Formula, Symmetry, System, Method, Remark, a_iso(⁷³Ge) [MHz], Uniaxial part (A∥ − A_iso)/2 of the Ge-73 hyperfine tensor [MHz]
zinc-blende SiGe, -, "copper atom occupying a silicon lattice site (Cu_Si), an ordered alloy, charge -2, spin 1/2, about Cs symmetry, nucleus: Ge with 1 Cu at 2.32 Å and 3 Si at 2.37 to 2.42 Å, 3.72 Å from the atom with the most spin, mean of 2 alike", HSE06, the isotropic part lacks core polarization, -26.9, -3.09
α-quartz GeO2, P3121, "vacancy of O, charge +1, spin 1/2, about C1 symmetry, nucleus: Ge with 3 O at 1.76 to 1.77 Å, with the most spin", PBEsol on HSE06 geometries, this charge is never the stable one; the isotropic part lacks core polarization, -579, -19.3
diamond-cubic Ge, Fd-3m, "vacancy of Ge, at the measured lattice, charge -1, spin 1/2, about Cs symmetry, nucleus: Ge with 4 Ge at 2.45 to 2.47 Å, 4.21 Å from the atom with the most spin", DD-PBE0 on HSE06 geometries, "probably depends on the cell's size; sensitive to the k-mesh; rough, as it's sensitive to the k-mesh; the isotropic part lacks core polarization", -7.01, -1.79